1. 3C-SiC [F$\bar{4}$3m], La substitutional on Si, charge-neutral paramagnetic centers with 1 unpaired electron, N$_{def}$ = 1×10^20 cm^-3: HSE06 (partly with r²SCAN force constants) + T-matrix and Boltzmann transport (remark: the same calculation in r2SCAN missed its lab check; leaves out scattering by the defect's spin or reorientation; may not be converged in the phonon mesh; from a small supercell, whose images affect the defect strongly) lattice thermal conductivity at 300 K with a boundary scattering length of 20 nm 30.4 W/(m·K), lattice thermal conductivity at 300 K with a boundary scattering length of 100 nm 65.5 W/(m·K), lattice thermal conductivity at 300 K with a boundary scattering length of 1000 nm 98.0 W/(m·K)